First-principles data

Crystal  Symmetry  Case  Functional  Result
BiTlLi2Cl6  R-3, #148  v_Cl^0 defect, relative to the pure elements, supercell of 30 atoms  PET-OMat-S (machine-learned potential)  defect formation enthalpy ΔHf 2.84 eV
Zr5In  Cmmm  -  HSE12s  calculated band gap 0.00 eV
RhV4  C2/m, #12  -  HISS  calculated band gap 0.00 eV
zinkosite (ZnSO4)  -  As_O defect (site 2 of 3), with 6.25% arsenic  EV93  calculated width of the largest electronic gap close to EF 1.713 eV; calculated highest occupied to lowest unoccupied eigenvalue gap 1.189 eV